When Fm-3m Ar(111) on Fm-3m SrF2(111) is calculated with r²SCAN+rVV10, the work of separation is 0.0967 J/m², the shortest distance across is 3.47 Å and the interface dipole is -0.103 eV.

When an Ir(100)/Y2BiO2(001) junction is calculated with r²SCAN+rVV10, the work of separation is 4.16 J/m², the shortest distance across is 3.17 Å and the contact potential is 1.65 eV.

When I4/m CsAgO(101) on Pnma SrCaGe(101) is calculated with r²SCAN+rVV10, the work of separation is 0.649 J/m², the shortest distance across is 2.32 Å and the interface dipole is -2.02 eV.

When a SnNb2O6(100)/CuInSe2(101) junction is calculated with r²SCAN+rVV10, the work of separation is 0.316 J/m², the shortest distance across is 2.57 Å and the interface dipole is -0.602 eV.

When a Na(100)/Ti3InN(100) junction is calculated with r²SCAN+rVV10, the work of separation is 0.929 J/m², the shortest distance across is 3.24 Å and the contact potential is -1.66 eV.

We ran r²SCAN+rVV10 on a Sn(110)/Ni3B(010) junction, fit 2 and found that its work of separation is 3.41 J/m², its shortest distance across is 2.45 Å and its contact potential is -0.367 eV.

We ran r²SCAN+rVV10 on an AlTi4N3(0001)/Ir(111) junction and found that its work of separation is 6.50 J/m², its shortest distance across is 2.40 Å and its contact potential is -0.742 eV.

We ran r²SCAN+rVV10 on I4/m Ga2Te5(100) on P-421m BaTe3(100) and found that its work of separation is 0.406 J/m², its shortest distance across is 2.99 Å and its interface dipole is 0.280 eV.

When a Cu2O(111)/HgI2(001) junction is calculated with r²SCAN+rVV10, the work of separation is 0.592 J/m², the shortest distance across is 2.21 Å and the interface dipole is 0.218 eV.

When an InPO4(010)/Li3P(10-11) junction is calculated with r²SCAN+rVV10, the work of separation is 2.40 J/m², the shortest distance across is 1.82 Å and the interface dipole is 3.04 eV.

We ran r²SCAN+rVV10 on P6/mmm MgB2(10-11) on P63/mmc Ru(10-10), fit 3 and found that its work of separation is 4.14 J/m², its shortest distance across is 1.97 Å and its contact potential is -1.28 eV.

We ran r²SCAN+rVV10 on I4/mmm XeF2(101) on Pm-3m BaSnO3(100) and found that its work of separation is 0.624 J/m², its shortest distance across is 2.23 Å and its interface dipole is -0.608 eV.